{"formula": "Mg2CdAs2", "sg": "P-3m1", "xc": "DFT (PBE)", "remark": "doubtful: the cell is unstable against strain in DFT", "C11 [GPa]": 84.81, "C12 [GPa]": 51.86, "C13 [GPa]": 30.52, "C33 [GPa]": 82.31, "C44 [GPa]": 0.69}
{"formula": "CaPbZrTiO6", "sg": "P4mm", "xc": "MACE-MPA-0 (machine-learned potential)", "C11 [GPa]": 214.4, "C12 [GPa]": 86.90, "C13 [GPa]": 79.01, "C33 [GPa]": 65.12, "C44 [GPa]": -29.23}